First-principles data

[PBE+D3(BJ)] CaCl2, sheet, two layers, parallel, Cl over Cl: interlayer binding energy E_b of the two sheets = 0.107 J/m2
[r²SCAN+rVV10] BP, two-dimensional structure, two monolayers in the same orientation, boron above boron: interlayer binding energy E_b of the two sheets = 0.176 J/m2
[rev-vdW-DF2] WS2, two-dimensional structure, bilayer, 180° twist, S on top of W: interlayer binding energy E_b of the two sheets = 0.356 J/m2
[PBE+D3(BJ)] Bi2Te2Se, two-dimensional structure, two monolayers stacked with a 180° twist, tellurium above tellurium: interlayer binding energy E_b of the two sheets = 0.229 J/m2
[PBE+D3(BJ)] PbI2, two-dimensional structure, bilayer, 0° twist, I over deeper-lying I: interlayer binding energy E_b of the two sheets = 0.192 J/m2
[PBEsol+D3(BJ)] Bi2S3, sheet, two layers, parallel, S over a deeper S: interlayer binding energy E_b of the two sheets = 0.655 J/m2
[PBE+D3(BJ)] MoS2, two-dimensional structure, two monolayers stacked with a 180° twist, sulfur above sulfur: interlayer binding energy E_b of the two sheets = 0.339 J/m2
[PBE+D3(BJ)] SnO2, two-dimensional structure, bilayer, 0° twist, O over deeper-lying O: interlayer binding energy E_b of the two sheets = 0.293 J/m2
[PET-OMAD-S+D3(BJ) (machine-learned potential)] LaLuGeI2, sheet, two layers, turned 180°, I over Lu: interlayer binding energy E_b of the two sheets = 0.420 J/m2
[PET-MAD-S 1.6+D3(BJ) (machine-learned potential)] BiSbSe2Te, sheet, two layers, turned 180°, Se over Se: interlayer binding energy E_b of the two sheets = 0.175 J/m2
[DFT (LDA)] ScSbTe3, two-dimensional structure, bilayer, 180° twist, Te on top of Sb: interlayer binding energy E_b of the two sheets = 0.297 J/m2
[PET-MAD-S 1.6+D3(BJ) (machine-learned potential)] BiSbS3, two-dimensional structure, two monolayers stacked with a 180° twist, sulfur above sulfur: interlayer binding energy E_b of the two sheets = 0.169 J/m2
[PBE+D3] InSe, two-dimensional structure, two monolayers stacked with a 180° twist, selenium above selenium: interlayer binding energy E_b of the two sheets = 0.179 J/m2
[rev-vdW-DF2] WSe2, two-dimensional structure, two monolayers stacked with a 180° twist, selenium above selenium: interlayer binding energy E_b of the two sheets = 0.228 J/m2
[PBE+D3(BJ)] WSeTe, sheet, two layers, turned 180°, Se over Te: interlayer binding energy E_b of the two sheets = 0.392 J/m2
[PET-MAD-S 1.6+D3(BJ) (machine-learned potential)] HfSSe, two-dimensional structure, parallel-stacked bilayer, S on top of Hf: interlayer binding energy E_b of the two sheets = 0.325 J/m2
[revPBE+D3(BJ)] InS, two-dimensional structure, parallel-stacked bilayer, S on top of In: interlayer binding energy E_b of the two sheets = 0.449 J/m2
[PET-OMat-S+D3(BJ) (machine-learned potential)] CdCl2, two-dimensional structure, two monolayers in the same orientation, chlorine above chlorine: interlayer binding energy E_b of the two sheets = 0.117 J/m2
[PBE+D3(BJ)] GaTe, sheet, two layers, turned 180°, Te over Ga: interlayer binding energy E_b of the two sheets = 0.304 J/m2
[rev-vdW-DF2] MoSeTe, two-dimensional structure, bilayer, 180° twist, Te on top of Mo: interlayer binding energy E_b of the two sheets = 0.351 J/m2
[PET-OMAD-S+D3(BJ) (machine-learned potential)] In2SeS, two-dimensional structure, bilayer, 180° twist, S on top of Se: interlayer binding energy E_b of the two sheets = 0.305 J/m2
[PBE+D3(BJ)] Pt3Se4Te2, two-dimensional structure, two monolayers in the same orientation, selenium above selenium: interlayer binding energy E_b of the two sheets = 0.385 J/m2
[PBE+D3(BJ)] AsSbSe2Te, sheet, two layers, parallel, Se over Se: interlayer binding energy E_b of the two sheets = 0.244 J/m2
[PBE+D3(BJ)] Cd2AsI, sheet, two layers, turned 180°, I over a hollow: interlayer binding energy E_b of the two sheets = 0.288 J/m2
[DFT (LDA)] MoSe2, two-dimensional structure, bilayer, 180° twist, Se on top of Mo: interlayer binding energy E_b of the two sheets = 0.229 J/m2
[PBE+D3(BJ)] VPO3, two-dimensional structure, bilayer, 0° twist, O over deeper-lying O (remark: doubtful: the cells may be in different spin or electronic states, so their differences needn't come from the stated change): interlayer binding energy E_b of the two sheets = -0.844 J/m2
[PBE+D3(BJ)] InGaS2, two-dimensional structure, two monolayers stacked with a 180° twist, sulfur above sulfur: interlayer binding energy E_b of the two sheets = 0.189 J/m2
[PBE+D3(BJ)] Ga2TeSe, sheet, two layers, parallel, Se over Te: interlayer binding energy E_b of the two sheets = 0.192 J/m2
[PBE+D3(BJ)] InSbSeTe2, two-dimensional structure, parallel-stacked bilayer, Te on top of In: interlayer binding energy E_b of the two sheets = 0.405 J/m2
[r²SCAN+D3(BJ)] InTe, two-dimensional structure, bilayer, one layer rotated by 180°, Te at the hollow site: interlayer binding energy E_b of the two sheets = 0.231 J/m2
[PBE+D3(BJ)] Ga2SeS, sheet, two layers, turned 180°, S over a hollow: interlayer binding energy E_b of the two sheets = 0.291 J/m2
[PBE+D3(BJ)] CuI, two-dimensional structure, two monolayers stacked with a 180° twist, iodine above iodine: interlayer binding energy E_b of the two sheets = 0.219 J/m2